Computed values

Q: What does r2SCAN+rVV10 give for a H-for-Se substitution in ordered Mg0.5Zn0.5Se [P-4m2] (ordered phase of the alloy)?
A: The distance from the H atom to its nearest neighbour, Mg (charge +1) is 1.91 Å and the displacement of the H atom from the lattice site (charge +1) is 0.79 Å.